First-principles data

crystal  space group  case  method  average nearest-neighbor distance around Ge (CN = 3) [angstrom]  average nearest-neighbor distance around Sn (CN = 3) [angstrom]
Sn2Ge2SSeTe2  Pm, #6  superlattice with 2/2 periodicity  r2SCAN+rVV10  2.653  2.823
Sn2Ge2SSe3  Pm, #6  superlattice with 4/4 periodicity  rev-vdW-DF2  2.593  2.760